DFT results

rhombohedral Ag2CaSrI6 in No. 148
functional: r²SCAN
formation energy: -1.22 eV/atom